Calculated properties

Compound  System  Functional  Remark  Result
amorphous oxide of In and Zn in the atomic ratio 1:5  Zn atom (bonded to 4 O; to 5 O without the defect; 3.11 Å from the defect) at interstitial H (charge +1; as a hydroxyl; nearest metals Zn at 2.4 Å, Zn at 2.4 Å, Zn at 2.6 Å, Zn at 2.6 Å and In at 2.7 Å)  HSE06 on r2SCAN geometries  such values missed their lab check; a learned potential made the glass  quadrupole coupling C_Q of ⁶⁷Zn -20.1 MHz
amorphous oxide of Ga and Zn in the atomic ratio 1:1  Zn atom (bonded to 4 O; 3.42 Å from the defect) at interstitial H (charge -1; as H on metal; nearest metals Ga at 1.5 Å, Zn at 2.8 Å, Zn at 2.9 Å, Ga at 3.1 Å and Ga at 3.2 Å)  r2SCAN  such values missed their lab check; a learned potential made the glass; usually not the lowest form at this charge; the sign means little, as η is near 1  quadrupole coupling C_Q of ⁶⁷Zn 13.8 MHz; field-gradient asymmetry η 0.99
amorphous oxide with a metal composition of In:Ga:Zn = 1:1:2  Zn atom (bonded to 4 O; 3.21 Å from the defect) at an O vacancy holding one H (charge -1; as H on metal; the missing O was bonded to 1 In, 1 Ga and 1 Zn; nearest metals Ga at 1.7 Å, In at 2.2 Å, Zn at 2.4 Å, Zn at 3.1 Å and Zn at 3.2 Å)  r2SCAN  such values missed their lab check; a learned potential made the glass; it may ionize in a larger cell; metals trap two of the electrons, and in HSE06 such forms are almost never as stable as charge +1  quadrupole coupling C_Q of ⁶⁷Zn -19.3 MHz; field-gradient asymmetry η 0.43
amorphous oxide of Ga and Zn in the atomic ratio 1:2  Zn atom (bonded to 4 O; 2.10 Å from the defect) at an O vacancy with one H 3.9 Å away (charge -1; as H on metal; the missing O was bonded to 4 Zn; the metals nearest to the vacant site are Zn at 1.6 Å, Zn at 1.8 Å, Zn at 1.9 Å, Zn at 2.1 Å and Zn at 2.9 Å)  r2SCAN  such values missed their lab check; a learned potential made the glass; it may ionize in a larger cell; metals trap two of the electrons, and in HSE06 such forms are almost never as stable as charge +1  quadrupole coupling C_Q of ⁶⁷Zn -19.4 MHz; field-gradient asymmetry η 0.55